DFT results

According to PBEsol, the (010) facet of TaRuSi (space group Pnma, orthorhombic) (film thickness 3.8 Å) has a surface energy of 2.80 J/m2.

According to PET-MAD-S 1.6 (machine-learned potential), CuI2Br (space group P2_1/m, monoclinic) has a lowest optical phonon at the zone centre (negative if imaginary) of 26.57 cm⁻¹.

According to r2SCAN, Zn substituting for In in Y2ZrInC (space group P4/mmm) (1 in 6) has a density of states within about 0.4 eV of the Fermi level of 0.415 states/eV per atom.

According to HSE06, BaMg2Au2 (space group I4/mmm, tetragonal) has a density of states within about 0.4 eV of the Fermi level of 0.436 states/eV per atom.

At the PBEsol level, the (101) facet of V5W4Ru (space group P4/mmm, tetragonal) (film thickness 8.9 Å) shows a density of states within about 0.2 eV of the Fermi level of 0.996 states/eV per atom.

According to PBEsol+DMFT, the Ni_Cr defect (site 1 of 3) in Cr3HfTi2N6 (space group P3m1, trigonal) (sublattice concentration 1/12) has a largest lasting moment of a d shell in the paramagnet of 2.688 μB and a largest instantaneous moment of a d shell of 2.963 μB.

At the HSE06 level, the Bi_Te defect (3-fold site) in Cr4VTe8 (space group P-3m1, trigonal) (sublattice concentration 1/16) shows a substitution energy of 1.44 eV.

At the r2SCAN level, As substituting for O in Ba2ZrSnO6 (space group Fm-3m) (1 in 24) shows a net spin moment of the cell of 1 μB and a largest spin moment on one atom of 0.366 μB.